ZrTiSe$_{2}$Te$_{2}$, freestanding sheet by PW91 (remark: doubtful) => WF 5.0 eV
WTe$_{2}$, freestanding sheet, -1.6% biaxial strain in its plane by DFT-PBEsol => WF 4.3 eV